{"formula": "aqueous equilibrium [MoO4]²⁻ + HF + H2O ⇌ [MoO3F(OH)(H2O)]²⁻", "xc": "r2SCAN-D4/SMD//B3LYP-D4 with 12 explicit outer waters", "remark": "not checked against measurements, and ωB97M-V/SMD's mean absolute error on binding constants is 1.8 log units", "log10 of the equilibrium constant at 25 °C": -4.2}
{"formula": "single Pd adatom on freestanding 1H-MoS2 monolayer with a vertical O_S + O_S substitutional pair", "xc": "RPBE on r2SCAN+rVV10 geometries", "remark": "the same calculation in r2SCAN+rVV10 missed its lab check; a site away from the opening is lower", "binding energy (at its deepest site, against the free atom, positive if bound) [eV]": 1.30, "energy relative to an adatom on the pristine sheet (at its deepest site) [eV]": 0.22}